DFT results

Formula, Space group, System, Method, Remark, Result
titanium diboride, "P6/mmm, No. 191", "AlB2 prototype, [2-1-10] tensile loading, all other stresses zero", RPBE, -, tensile stress (true) at 1% extension 5.90 GPa; tensile stress (true) at 2.5% extension 14.2 GPa; tensile stress (true) at 5% extension 26.6 GPa; tensile stress (true) at 7.5% extension 37.3 GPa; tensile stress (true) at 10% extension 46.3 GPa; tensile stress (true) at 12.5% extension 53.6 GPa
zinc telluride, "F-43m, No. 216", "tensile axis ∥ [100], all other σij = 0", DFT (PBEsol), past the first instability in r2SCAN, tensile stress (true) at 30% extension 14.2 GPa; tensile stress (true) at 32.5% extension 14.9 GPa; tensile stress (true) at 35% extension 15.4 GPa; tensile stress (true) at 37.5% extension 15.5 GPa; tensile stress (true) at 40% extension 15.3 GPa; tensile stress (true) at 42.5% extension 14.6 GPa
tantalum trialuminide, "I4/mmm, No. 139", "D0₂₂ structure, uniaxial strain (not stress) normal to (001), lateral lattice constrained", DFT (r2SCAN), -, tensile stress (true) at 1.2% extension 3.53 GPa; tensile stress (true) at 3% extension 8.38 GPa; tensile stress (true) at 6% extension 15.4 GPa; tensile stress (true) at 9% extension 21.1 GPa; tensile stress (true) at 12% extension 25.5 GPa; tensile stress (true) at 15% extension 28.8 GPa
tin dioxide, "P42/mnm, No. 136", "rutile-type, [110] uniaxial tension, all other stress components relaxed", DFT (r2SCAN), -, tensile stress (true) at 1% extension 3.50 GPa; tensile stress (true) at 2.5% extension 8.28 GPa; tensile stress (true) at 5% extension 15.1 GPa; tensile stress (true) at 7.5% extension 20.4 GPa
LiF, Fm-3m, "in tension along [100], other stresses relaxed", DFT (PBEsol), past the first instability in r2SCAN, tensile stress (true) at 10% extension 5.70 GPa; tensile stress (true) at 12.5% extension 6.15 GPa; tensile stress (true) at 15% extension 6.40 GPa; tensile stress (true) at 17.5% extension 6.47 GPa; tensile stress (true) at 20% extension 6.41 GPa; tensile stress (true) at 22.5% extension 6.26 GPa
dinickel silicide, "Pnma, No. 62", "Co2Si structure with b < a < c, under uniaxial tensile stress in the [100] direction", DFT (PBEsol), -, tensile stress (true) at 1% extension 1.61 GPa; tensile stress (true) at 2.5% extension 3.47 GPa; tensile stress (true) at 5% extension 5.39 GPa; tensile stress (true) at 6.2% extension 5.81 GPa; tensile stress (true) at 6.9% extension 5.93 GPa; tensile stress (true) at 7.5% extension 5.95 GPa
indium arsenide, "F-43m, No. 216", "pulled along [100] under a steady isostatic pressure of 4 GPa, otherwise free to deform, stress and strain zeroed after pressurization", RPBE, past the first instability in r2SCAN, tensile stress (true) at 22.5% extension 12.0 GPa; tensile stress (true) at 25% extension 12.7 GPa; tensile stress (true) at 27.5% extension 13.1 GPa; tensile stress (true) at 30% extension 13.3 GPa; tensile stress (true) at 31.2% extension 13.2 GPa; tensile stress (true) at 32.5% extension 12.8 GPa
yttrium oxide, "Ia-3, No. 206", "bixbyite structure, uniaxial tension along [100], other stresses relaxed", DFT (r2SCAN), past the first instability in r2SCAN, tensile stress (true) at 20% extension 37.1 GPa; tensile stress (true) at 20.6% extension 37.7 GPa; tensile stress (true) at 21.2% extension 38.4 GPa; tensile stress (true) at 22.5% extension 37.8 GPa; tensile stress (true) at 23.1% extension 37.2 GPa; tensile stress (true) at 23.8% extension 36.2 GPa
tungsten diselenide, "P63/mmc, No. 194", "2H structure, tensile strain applied along [10-10], other strain components free to relax", r²SCAN+rVV10, -, tensile stress (true) at 30% extension 23.9 GPa; tensile stress (true) at 32.5% extension 22.9 GPa
iridium oxide, "P42/mnm, No. 136", "rutile-type, [001] uniaxial tension, all other stress components relaxed", DFT (r2SCAN), "run without spin, though a magnetic state lies lower at the highest stress; past the first instability in r2SCAN", tensile stress (true) at 15% extension 64.8 GPa; tensile stress (true) at 17.5% extension 65.1 GPa; tensile stress (true) at 20% extension 62.8 GPa
Ru, Fm-3m, "under a constant hydrostatic pressure of 8 GPa, in tension along [111], other stresses relaxed, stress and strain counted from the hydrostatic state", RPBE, past the first instability in r2SCAN, tensile stress (true) at 20% extension 52.9 GPa; tensile stress (true) at 22.5% extension 52.3 GPa; tensile stress (true) at 25% extension 51.1 GPa
nickel monoaluminide, "Pm-3m, No. 221", "tensile axis ∥ [210], all other σij = 0", RPBE, past the first instability in r2SCAN, tensile stress (true) at 30% extension 19.0 GPa; tensile stress (true) at 32.5% extension 19.8 GPa; tensile stress (true) at 35% extension 20.4 GPa; tensile stress (true) at 37.5% extension 20.6 GPa; tensile stress (true) at 40% extension 20.5 GPa; tensile stress (true) at 42.5% extension 20.1 GPa
Ge3N4, P63/m, "β-Si3N4-type structure, in tension along [0001], other stresses relaxed", DFT (PBEsol), -, tensile stress (true) at 15% extension 33.0 GPa; tensile stress (true) at 17.5% extension 34.5 GPa; tensile stress (true) at 20% extension 34.7 GPa; tensile stress (true) at 22.5% extension 34.5 GPa; tensile stress (true) at 25% extension 31.4 GPa
Mo5Si3, I4/mcm, "W5Si3-type structure, in tension along [100], other stresses relaxed", RPBE, -, tensile stress (true) at 15% extension 22.3 GPa; tensile stress (true) at 17.5% extension 22.7 GPa; tensile stress (true) at 20% extension 22.7 GPa; tensile stress (true) at 22.5% extension 22.1 GPa
Sn, I41/amd, "white-tin-type structure, in tension along [001], other stresses relaxed", RPBE, -, tensile stress (true) at 1% extension 0.57 GPa; tensile stress (true) at 2.5% extension 1.32 GPa
hafnium disilicide, "Cmcm, No. 63", "C49 structure with c < a < b, stretched along [001], all other stresses fully relaxed", DFT (r2SCAN), -, tensile stress (true) at 1% extension 2.50 GPa; tensile stress (true) at 2.5% extension 6.12 GPa; tensile stress (true) at 5% extension 11.3 GPa; tensile stress (true) at 7.5% extension 14.7 GPa; tensile stress (true) at 10% extension 17.6 GPa